Calculations on ScAgSe2 (P-3m1) (+1.5% biaxial strain in the (10-10) plane) with HSE06 hybrid DFT yield a calculated VBM–CBM gap of 1.5 eV.